Simulation summary

formula; case; theory; remark; initial-state contribution to the Zn 1s binding energy shift from the average over Zn atoms in the defect-free film [eV]; initial-state zinc 1s core-electron binding energy minus that of the same atom without the defect [eV]
amorphous InGaZnO4; "Zn atom (bonded to 3 O and 1 H; to 4 O without the defect; 1.72 Å from the defect) at an O vacancy holding two H (charge +2; as one H on metal and a hydroxyl; the missing O was bonded to 1 Ga and 3 Zn; nearest metals Zn at 1.8 Å, Zn at 1.9 Å, Zn at 2.7 Å, Ga at 3.1 Å and In at 3.4 Å)"; r2SCAN meta-GGA; "not checked against measurements; a learned potential made the glass; without the cell's charged background, about 0.2 eV higher per unit of positive charge; with the core hole its sign may differ"; 0.84; 0.70